First-principles data

r2SCAN run on wurtzite ZnO with Ce on 4.17% of the cation sites and compensating vacancies on 4.17% of the cation sites, stress-free, one quasi-random Zn44Ce2O48 cell, uniform polarization reversal through the layered hexagonal structure (remark: not checked against measurements; includes an atom's hop to another site) finished: switching barrier = 125.5 meV per formula unit, energy of the reversed state relative to the start, with the dopants left in place = 9.0 meV per formula unit, spontaneous polarization (half the charge switched along c) = 87.8 μC/cm²